DFT results

## 4H-SiC in P63mc, F on C's site, 4H polytype, hexagonal (h) C site, charge -1, F relaxed off the site
PBEsol (partly with r²SCAN force constants) + T-matrix results
remark: not checked against measurements; the defect's scattering is probably a little low; a weak resonance can come from the cell's size; from a small supercell, whose images affect the defect strongly
resonance frequency for phonon scattering: 4.3 THz